Calculated properties

crystal, case, theory, result
"(Ta, N)-codoped Hf0.5Zr0.5O2 in the antipolar Pbca structure (3.12% cation and 1.56% anion substitution, respectively)", "0 GPa, Zr16Hf15TaO63N quasirandom supercell, single configuration", r2SCAN+rVV10, effective coordination number (ECN) of N 3.8; mean bond length around N 2.111 Å; effective coordination number (ECN) of O 3.4; mean bond length around O 2.138 Å
"Al0.67Sc0.33N:Be (rock salt, 12.5 cation% Be, 4.17% of N sites vacant for charge compensation)", "0 GPa, Al26Sc16Be6N46 quasirandom supercell, single configuration", r2SCAN+rVV10, effective coordination number (ECN) of N 4.9; mean bond length around N 2.020 Å
wurtzite AlN co-doped with Zn (8.33% of cation sites) and Sn (8.33% of cation sites), "0 GPa, Al40Zn4Sn4N48 quasirandom supercell, single configuration", r2SCAN+rVV10, effective coordination number (ECN) of N 3.9; mean bond length around N 1.911 Å
layered hexagonal (held flat) Al0.67Sc0.33N with Lu on 4.17% of the cation sites, "stress-free, one quasi-random Al30Sc16Lu2N48 cell", r2SCAN+rVV10, effective coordination number (ECN) of N 4.5; mean bond length around N 2.025 Å
wurtzite Al0.75Sc0.25N with Hf on 4.17% of the cation sites and C on 4.17% of the anion sites, "stress-free, one quasi-random Al34Sc12Hf2C2N46 cell", r2SCAN+rVV10, effective coordination number (ECN) of N 3.8; mean bond length around N 1.940 Å; effective coordination number (ECN) of C 3.9; mean bond length around C 1.995 Å
wurtzite Al0.67Sc0.33N carrying Ti on the cation sublattice at 8.33% site occupancy and C on the anion sublattice at 8.33% site occupancy, "0 GPa, Al28Sc16Ti4C4N44 quasirandom supercell, single configuration", r2SCAN+rVV10, effective coordination number (ECN) of N 3.8; mean bond length around N 1.954 Å; effective coordination number (ECN) of C 3.9; mean bond length around C 2.023 Å
wurtzite AlN co-doped with Ca (16.7% of cation sites) and Si (16.7% of cation sites), "(0001) film, εxx = εyy = -1%, single SQS cell (Al32Ca8Si8N48)", r2SCAN+rVV10, effective coordination number (ECN) of N 3.3; mean bond length around N 1.862 Å